Calculated properties

| Crystal | Case | Method | Remark | Lowest removal energy found among the sites, with any ligands supplied by the surface [eV] |
|---|---|---|---|---|
| initially unpassivated, dimerized silicon (100) in the buckled p(2×2) structure, after taking up 5.1 HCl per nm² by adsorption | removal of one surface atom as SiHCl(g), periodic surface cell, 1.18 nm² in area | r2SCAN+rVV10 | not checked against measurements; a rebuilt layer, which a real surface needn't reach; an upper bound | 4.22 |